{"formula": "trigonal CaI8Pb3", "sg": "P-3m1", "case": "sheet, thickness 1 layer", "xc": "HSE06@PBE", "calculated minimum direct band gap [eV]": 3.869}
{"formula": "monoclinic Co2FePd5", "sg": "Pm", "xc": "DFT (PBE)", "net spin moment [μ_B/atom]": 1.0}